Computed values

At the PET-OMat-S (machine-learned potential) level, tetragonal K₃RbSe₂Br₁₂ in P-4m2 shows a cell volume per atom of 34.6 Å3/atom.